r²SCAN run on orthorhombic NaMn2CuAs2 [Pmmn] finished: calculated bandgap energy = 0.51 eV
HSE06 run on monoclinic Cu2HfTe3 [C2/m] finished: calculated bandgap energy = 0.55 eV